Computed values

PbSnTe2 (R3m, No. 160), -1.2% [1-100] uniaxial strain by DFT (LDA) => volume per atom 32.3 Å³/atom